First-principles data

With r²SCAN+rVV10, we obtain for Cr2Se2IBr (Pmm2) a compression modulus of 29 GPa.
Calculations on NiCoMnMo4B7N7SeS7Cl6 (P3) with r²SCAN+rVV10 yield a mean atomic volume of 16 Å3/atom.
With r²SCAN+rVV10, we obtain for Ni4Bi2S (Cmcm) a mean atomic volume of 16 Å3/atom.
Calculations on BiAuO2 (C2/m) with DFT (r2SCAN) yield a mean atomic volume of 17 Å3/atom.
With r²SCAN+rVV10, we obtain for Ni3BiN (P4/nmm) a mass density of 9.33 g/cm³, a decomposition energy (negative if stable) of 4 meV atom⁻¹, a crystal binding energy relative to isolated atoms of 4.42 eV/atom and a N(EF) of 0.64 per eV per atom.
With DFT (r2SCAN), we obtain for the (114) surface of Mn2MoO5 (I41/amd) (remark: may be polar) a surface energy per unit area of 0.6 J/m^2.
Calculations on BeTiN2 (P-4m2) with hybrid DFT (HSE06) yield a calculated bandgap energy of 3.4 eV.
Calculations on NaFe4N4 (P1) with DFT (r2SCAN) yield a mean atomic volume of 11 Å3/atom.
With DFT (r2SCAN), we obtain for silver antimony sulfide (AgSbS2) (R-3m) a net magnetization of 0.0 μB per atom.
With r²SCAN+rVV10, we obtain for Mg2(SO4)S (C2/m) an enthalpy of formation of -2.0 eV/atom.
Calculations on Ag5AlS4 (P-42_1c) with r²SCAN+rVV10 yield a mass density of 5.93 g/cm³, a decomposition energy (negative if stable) of 57 meV atom⁻¹ and a crystal binding energy relative to isolated atoms of 3.56 eV/atom.
With DFT (r2SCAN), we obtain for Pd2CoSi (Pnma) a mean atomic volume of 14 Å3/atom.